Calculations on a (101) slab of MgZr3Co2 in P4/mmm, no. 123 (slab thickness = 11.8 Å) with DFT (PBEsol) yield a mean nearest-neighbor separation of 2.649 Å, a slab thickness between the outermost nuclei of 10.23 Å and a minimum nearest-neighbour distance of 2.462 Å.
With DFT-LDA, we obtain for K2NaLiTe2 in P-4m2 a theoretical maximum bandgap in the neighbourhood of the Fermi energy of 2.309 eV and a theoretical gap between the highest occupied and lowest unoccupied levels of 2.309 eV.
Calculations on a (101) slab of Sr3Au2Sn in P4/mmm, no. 123 (slab thickness = 7.2 Å) with hybrid DFT (HSE06) yield an E_vac − E_F of 3.05 eV.
With DFT (r2SCAN), we obtain for scandium-site calcium (CaSc) in La2ScAlO6 in P21/c, no. 14 (on 1 of 4 sublattice sites) a substitution energy of 5.09 eV.
With DFT (PBEsol), we obtain for a neutral oxygen vacancy defect (VO) (2-fold site) in ordered K0.5Na0.5TaO3 in Amm2, no. 38 (supercell size: 40 atoms, reference: pure elements) a ΔE_f of 5.83 eV.
With vdW-DF-C09, we obtain for Sc2HfS4 in Cmmm, no. 65 a DOS near E_F (about ±0.4 eV) of 0.428 states/eV per atom.
Calculations on the (11-20) surface of Ta2MoCrN4 in P-6m2 (5.7 Å film) with DFT (r2SCAN) yield a DOS near E_F (about ±0.2 eV) of 0.325 states/eV per atom and a spin polarization around the Fermi energy of 20.93 %.
With DFT (PBEsol), we obtain for ordered Sr0.2Ca0.8S in C2/m, no. 12 (remark: doubtful) a CBM effective mass of 0.40 m0.
With r²SCAN+D3(BJ), we obtain for P substituting for Se (site 3 of 7) in Zr2Pt2SSe7 in P3m1 (1 in 21) a substitution energy of 1.85 eV.
With HISS, we obtain for MgSc3In2 in P-3m1, no. 164 a theoretical band-gap energy of 0.00 eV.
With DFT (r2SCAN), we obtain for BiInO3 in R3c a theoretical band-gap energy of 3.51 eV.
With r²SCAN+rVV10, we obtain for ruthenium-site nickel (NiRu) (8-fold site) in NbRu2RhAl2 in P4mm, no. 99 (on 1 of 8 sublattice sites) a substitution energy of 0.22 eV.
With DFT (r2SCAN), we obtain for a (010) slab of Ni2GaS3 in Cc, no. 9 (slab thickness = 5.4 Å) a DOS near E_F (about ±0.2 eV) of 0.930 states/eV per atom.
Calculations on a (100) slab of NbMo in P4/nmm, no. 129 (slab thickness = 6.8 Å) with r²SCAN+SOC yield a specific surface energy of 2.78 J/m^2.
With r²SCAN-L, we obtain for a sheet of W2Mo3Se10 in Cm (1 layer) an ionisation energy of 5.33 eV.
Calculations on a (100) slab of Sr4SbBr5 in C2/m, no. 12 (slab thickness = 9.2 Å) with DFT (PBEsol) yield an ionisation energy of 3.64 eV.
Calculations on Cd2MgZnO4 in P1 with DFT (PBEsol) yield a directionally averaged hole effective mass (harmonic mean) of 0.386 m0 and an energy relative to the composition-weighted average of CdZnO2 and CdMgO2 in their Cm forms of -0.606 meV atom⁻¹.
Calculations on a (001) slab of TaPt2 in I4/mmm, no. 139 (slab thickness = 8.4 Å) with DFT (r2SCAN) yield a DOS near E_F (about ±0.2 eV) of 0.743 states/eV per atom.
Calculations on a (010) slab of TiV2C2 in Immm, no. 71 (slab thickness = 6.0 Å) with DFT (PBEsol) yield a specific surface energy of 2.47 J/m^2.
Calculations on a (11-20) slab of LaYBi2 in R-3m, no. 166 (slab thickness = 4.5 Å) with DFT (PBEsol) yield a conduction band minimum below the vacuum level of 3.49 eV.
With hybrid DFT (HSE06), we obtain for a neutral indium vacancy defect (VIn) (site 1 of 7) in In7N2P2Sb3 in R3m, no. 160 (supercell size: 42 atoms, reference: pure elements) (remark: doubtful: it includes the strain energy of another functional's geometry) a ΔE_f of 0.45 eV.
Calculations on the (11-20) surface of Pd2AuTe6 in P-31m (14.2 Å film) with hybrid DFT (HSE06) yield a DOS near E_F (about ±0.2 eV) of 0.278 states/eV per atom.
With SOGGA, we obtain for a neutral oxygen interstitial (O_i) in Sr2Cu in C2/m, no. 12 (36-atom simulation cell, Cu-rich chemical potentials) (remark: doubtful: it includes the strain energy of another functional's geometry) a ΔE_f of -4.78 eV.
Calculations on ordered Cd0.4Zn0.6S0.8Se0.2 in Imm2, no. 44 with hybrid DFT (HSE06) yield a theoretical min. direct gap of 2.291 eV.
With SCAN, we obtain for AgAuSn2 in Pnnm, no. 58 a theoretical band-gap energy of 0.00 eV.
Calculations on Al substituting for Zn (site 2 of 3) in Mg3Zn3S4Se2 in P3m1 (1 in 12) with hybrid DFT (HSE06) yield a theoretical maximum bandgap in the neighbourhood of the Fermi energy of 2.626 eV and a theoretical gap between the highest occupied and lowest unoccupied levels of 0.000 eV.
With DFT (r2SCAN), we obtain for Li2HgBr4 in I-4 a polycrystalline shear modulus in the Voigt-Reuss-Hill approximation of 5.40 GPa, a Young's modulus (Voigt–Reuss–Hill average) of 14.30 GPa, a C11 of 17.31 GPa, a C12 of 12.76 GPa, a C13 of 11.18 GPa and a C33 of 17.33 GPa.
With r²SCAN+rVV10, we obtain for Al substituting for Zn (site 3 of 4) in MgZn2O3 in Amm2 (1 in 8) a substitution energy of -2.09 eV.
With TPSSh, we obtain for a neutral aluminum vacancy defect (VAl) (site 1 of 8) in ordered AlP0.125As0.625Sb0.25 in Cm, no. 8 (calculated in a cell of 32 atoms) a theoretical maximum bandgap in the neighbourhood of the Fermi energy of 0.783 eV, a theoretical gap between the highest occupied and lowest unoccupied levels of 0.000 eV and a maximum atom-resolved spin moment of 0.107 Bohr magnetons.
With DFT (r2SCAN), we obtain for the neutral strontium self-interstitial (Sr_i) in SrLaGa2 in P-1, no. 2 (supercell size: 32 atoms, reference: pure elements) a ΔE_f of 2.00 eV.
Calculations on Co2Rh4Ni5 in P-1 with DFT (PBEsol) yield a volume of 11.7 Å³ per atom.
Calculations on TiPt in P4/mmm, no. 123 with hybrid DFT (HSE06) yield a DOS near E_F (about ±0.4 eV) of 0.753 states/eV per atom.